DFT results

crystal  symmetry  system  method  remark  result
monoclinic Ga$_{2}$O$_{3}$  -  C$_{\mathrm{O}}$-Ca$_{\mathrm{Ga}}$ pair, most stable configuration of each charge state  HSE  the pair may not be bound; the supercell may bias an open shell's anisotropy; not checked against measurements  lowest eigenvalue of the elastic dipole tensor in charge state -2, with the Fermi level at the VBM (positive for lattice expansion) 22.8 eV; middle of the three eigenvalues of the elastic dipole P, charge state q = -2, Fermi level pinned at the VBM, P > 0 for expansion 25.7 eV; elastic dipole tensor, max. principal value (q = -2, E$_{F}$ at VBM, > 0 for expansion) 27.0 eV
TiAlN2  I41/amd  Ar migration by the interstitial mechanism, at rest Ar takes a site of N and pushes that atom out  RPBE on rescaled r2SCAN geometries  not checked against measurements; the small cell strains the interstitial, raising its energy; the small cell strains the saddle, raising its energy; by separate channels that join only at a higher energy  migration energy E$_{m}$ within the (001) plane excluding ZPE 2.23 eV; E$_{m}$ in the (001) plane (incl. r2SCAN ZPE) 2.23 eV
H$_{2}$(ads) → 2 H(ads) on acac-covered Ir(211) (2.2 ligands nm⁻²)  -  1.82 nm² cell, acac: acetylacetonate  harmonic transition-state theory on r2SCAN+rVV10//rev-vdW-DF2  the same calculation in rev-vdW-DF2 missed its lab check on clean surfaces' barriers; the saddle is mainly another motion than the bond's breaking  300 °C reverse rate constant per site at unit coverages, log10(k/s⁻¹) 2.6; log10 of the reactive sticking coefficient at 300 °C, neglecting site blocking by the layer -1.6
cubic AsB  F-43m, cubic  point defect Ni$_{\mathrm{B}}$, spin-polarized, total moment 3 μB at charge state 0 and 2 μB at charge state -1  HSE  such barriers missed their lab check, and real ones can be far lower  electron capture barrier from Marcus theory (initial charge state 0) 1.80 eV; Marcus barrier for valence-band hole capture by the -1 charge state 0.26 eV
AlH(CH$_{3}$)$_{2}$Cl* + RuCl(CO)$_{3}$* -> Al(CH$_{3}$)$_{2}$Cl* + RuHCl(CO)$_{3}$* on Al/Ru-terminated RuAl (110)  -  -  optB88-vdW//rev-vdW-DF2  the same calculation in rev-vdW-DF2 missed its lab check; the path's real top is probably higher; only an estimate, as no saddle converged  reaction barrier referenced to the separately adsorbed reactants 1.47 eV
AlN(10-10) slab with each top Al terminated by a single OH and each top N by a single H  -  Ga atom (bonded to 3 C, and to O of the surface) of intact adsorbed GaMe3, at a coverage of 1.08/nm²  r2SCAN+rVV10  the surface is metastable, as it has a lower form  length of the shortest gallium–carbon bond 1.97 angstrom; length of the longest gallium–carbon bond 2.00 angstrom; bond length between adsorbate Ga and surface O 2.10 angstrom; height above the topmost non-hydrogen atom of the adsorbate-free surface 2.0 angstrom
α-quartz SiO$_{2}$(10-10) with 7.6 vicinal silanols per nm²  -  etch step (*O)2Si(OH)2 + H2O(g) → (*O)Si(OH)3 + *OH (H2O breaking the Si-O back bond; once the site has reacted with 1 H2O), 1.31 nm² slab model  RPBE//r2SCAN+rVV10  not checked against measurements  E$_{ads}$ = E(surface + reactant) − E(surface) − E(reactant) -0.33 eV; reaction energy from separated reactants to product 0.37 eV; reaction energy from separated reactants to product at the most favorable site found 0.07 eV
hydroxylated m-HfO$_{2}$(-111) surface (OH coverage: 2.3 nm⁻² terminal, 2.3 nm⁻² bridging)  -  band of the Mo-C stretch of C bonded to Mo and O (mixed with the skeletal bend at C bonded to Mo and O; the lower in wavenumber of 2 such; one mode per cell) at the reacting site after the step Mo(CO)6 → Mo(CO)5* + CO, A$_{cell}$ = 1.3 nm²  r2SCAN+rVV10  such values missed their lab check in r2SCAN+rVV10; the product may have lower forms  harmonic normal-mode frequency 378 cm-1; vibrational wavenumber in the harmonic approximation with hydrogen exchanged for deuterium 376 cm-1
gas-phase protolysis Ru(CH2CHCH2)2(cod) + HCOOH → Ru(CH2CHCH2)(HCOO)(cod) + CH3CHCH2  -  cod: 1,5-cyclooctadiene  transition-state theory with Eckart tunneling on ωB97M-V//ωB97X-D3(BJ)  this method missed its lab check on rates; part of the path wasn't followed, so the barrier may be higher; a far lower saddle may exist  log₁₀ of the rate coefficient in cm³ molecule⁻¹ s⁻¹ at 100 °C in the high-pressure limit -20.2; log₁₀ of the rate coefficient in cm³ molecule⁻¹ s⁻¹ at 200 °C in the high-pressure limit -19.1; log₁₀ of the rate coefficient in cm³ molecule⁻¹ s⁻¹ at 300 °C in the high-pressure limit -18.3; log₁₀ of the rate coefficient in cm³ molecule⁻¹ s⁻¹ at 400 °C in the high-pressure limit -17.7
GaInO$_{4}$Zn  P2/m, monoclinic  Hf$_{\mathrm{In}}$-Zn$_{\mathrm{Ga}}$ pair, Ga and Zn ordered in rows, charge +1, spin 1/2, on the In site with 6 O at a mean 2.19 Å, about Cs symmetry, nucleus: Hf with 7 O at 2.08 to 2.33 Å, part of the defect, 6.18 Å from the atom with the most spin  DD-PBE0 on HSE06 geometries  the isotropic part lacks core polarization  A$_{iso}$(¹⁷⁷Hf) -0.12 MHz; dipolar ¹⁷⁷Hf hyperfine coupling constant T (A∥ = a$_{iso}$ + 2T) 0.02 MHz
initially bare Si(100), with buckled dimers (p(2×2)), after adsorbing 6.8 S per nm²  -  1.18 nm² cell  r2SCAN+rVV10  a rebuilt layer, which a real surface needn't reach  broken back-bond count per simulation cell 6
reaction EtCpH* → (EtCp)* + H* on Ni/Si-terminated NiSi(111) precovered with 1.9 (EtCp) per nm²  -  1.54 nm² cell, EtCpH: 1-ethylcyclopentadiene  rev-vdW-DF2  this method missed its lab check on clean surfaces' barriers; the clean surface's cell may differ in width  E$_{TS}$(covered) − E$_{TS}$(clean), both relative to the gas phase 0.18 eV
amorphous oxide of In and Zn in the atomic ratio 1:5  -  O atom (neighbours Zn at 1.98 Å (which has 4 O), Zn at 2.03 Å (4 O), In at 2.11 Å (3 O), In at 2.34 Å (5 O); 3.35 Å from the defect) at an O vacancy with one H 2.7 Å away (charge 0; as H on metal; the missing O was bonded to 1 In and 2 Zn; the metals nearest to the vacant site are In at 1.7 Å, Zn at 2.2 Å, Zn at 2.5 Å, Zn at 2.6 Å and Zn at 3.1 Å)  LAK on r2SCAN geometries  a learned potential made the glass; this form is never the stable one in HSE06  atomic s spin population ρ$_{s}$ in the PAW sphere 0.003 electrons; p-orbital spin population in the atom's PAW sphere 0.054 electrons
ligand redistribution TiH$_{3}$Cl(g) + AlH$_{3}$(g) → TiH$_{4}$(g) + AlH$_{2}$Cl(g)  -  -  ωB97X-D3(BJ)  -  first reactant's reacting Ti–Cl bond length 2.17 angstrom; Ti–Cl Mayer bond order in the first reactant (reacting bond) 1.12; Hirshfeld charge q_Ti in reactant 1 0.52 e; r(Al-H) for the reacting bond of reactant 2 1.59 angstrom; Mayer bond order of the second reactant's reacting aluminum–hydrogen bond 0.95; q(Al) (Hirshfeld, second reactant) 0.49 e
MoSi$_{2}$  I4/mmm, tetragonal  complex of one Si atom on an Mo site and one Mo vacancy  r2SCAN + transition-state theory with r2SCAN vibrations  this method missed its lab check on diffusion in compounds; a lower path may exist  log10 of the defect diffusivity in the basal plane in cm²/s at 300 °C -38.9
free-standing phosphorene monolayer with In at one P site  -  -  rev-vdW-DF2  not checked against measurements  formation energy when neutral (from solid In and black P) 0.84 eV; neutral-defect formation energy (μ_P from the host monolayer, other species from elemental references) 0.94 eV
amorphous oxide of In and Ga in the atomic ratio 1:5  -  O atom (bonded to 3 Ga; 2.52 Å from the defect) at an O vacancy (charge +2; the missing O was bonded to 3 Ga; nearest metals Ga at 2.0 Å, Ga at 2.0 Å, Ga at 2.3 Å, Ga at 2.8 Å and Ga at 3.0 Å)  r²SCAN  such values missed their lab check; a learned potential made the glass  ¹⁷O quadrupole coupling constant (C_Q) 5.81 MHz; η (EFG) 0.68
Si–Si bond cleavage in the silicon cluster model SiH$_{2}$F-SiH$_{3}$ by OH⁻ in the presence of N(CH$_{3}$)$_{4}$⁺ in aqueous solution  -  associative mechanism, 3 additional explicit waters, preformed etchant complex at 1 mol/L  r2SCAN-D4/SMD//B3LYP-D4  this method missed its lab check; the change with temperature is unreliable; rough, as its top isn't a saddle  log10 of the Eyring rate constant per bond (s⁻¹) at 80 °C and 1 M preassociated etchant 7.5
Au  Fm-3m  Mn on Au's site at the coherent twin boundary on (111)  r²SCAN  this method missed its lab check  change in fault energy per 1% of sites, estimated for a dilute random solid solution -0.1 mJ/m²
reactant complex of the gas-phase reaction Mo(cyclo[CH2CHCHCHCHCHCH])(CO)2 + Si(OH)(OSiH3)3 → MoH(OSi(OSiH3)3)(cyclo[CH2CHCHCHCHCHCH])(CO)2  -  singlet; second reactant: a molecular model of a lone silanol; surface modeled: silica  ωB97M-V//ωB97X-D3(BJ)  not checked against measurements  enthalpy change from the free reactants at 298 K -131.7 kJ/mol
amorphous oxide with a metal composition of In:Ga:Zn = 1:1:2  -  H atom (neighbours Zn at 1.67 Å (which has 3 O), Zn at 1.87 Å (4 O), Zn at 2.01 Å (3 O); nearest O at 2.46 and 2.55 Å) at an O vacancy with one H 2.1 Å away (charge -1; as H on metal; the missing O was bonded to 1 Ga and 3 Zn; the metals nearest to the vacant site are Ga at 1.5 Å, Zn at 1.7 Å, Zn at 1.8 Å, Zn at 2.0 Å and Zn at 3.3 Å)  r²SCAN  such values missed their lab check, which had only other elements; a learned potential made the glass; it may ionize in a larger cell; metals trap two of the electrons, and in HSE06 such forms are almost never as stable as charge +1  C_Q(²H) 0.032 MHz; η (EFG) 0.71
am-In$_{2}$O$_{3}$  -  O atom (neighbours In at 2.16 Å (which has 6 O), In at 2.19 Å (6 O), In at 2.19 Å (4 O), In at 2.35 Å (6 O); 2.59 Å from the defect) at interstitial H (charge -1; as H on metal; nearest metals In at 1.9 Å, In at 2.7 Å, In at 2.9 Å, In at 3.1 Å and In at 3.2 Å)  LAK on r2SCAN geometries  such values missed their lab check; a learned potential made the glass; usually not the lowest form at this charge; the sign means little, as η is near 1  ¹⁷O quadrupole coupling constant (C_Q) 0.91 MHz; η (EFG) 0.97
zircon-type HfO$_{4}$Si  -  Al$_{\mathrm{Si}}$-Y$_{\mathrm{Hf}}$ pair, charge -1, spin 1/2, about Cs symmetry, nucleus: Hf with 8 O at 2.09 to 2.26 Å, 2.26 Å from the atom with the most spin  HSE  -  ∫(ρ↑ − ρ↓) dV over the atom's Voronoi cell -0.011 electrons; p-orbital spin population in the atom's PAW sphere -0.001 electrons; d contribution to the site's PAW-sphere spin magnetisation -0.011 electrons
SiH$_{3}$SiHSiH$_{3}$ adsorbed on Ru/Si-terminated CsCl-type RuSi(110) precovered with 14.4 Si per nm²  -  lateral cell area: 0.97 nm²  rev-vdW-DF2  the surface itself rearranges  minimum Si-Si bond length between adsorbate and surface 2.36 angstrom; longest Si-H bond length in the adsorbate 1.51 angstrom; d(Si–Si) in the adsorbate 2.35 angstrom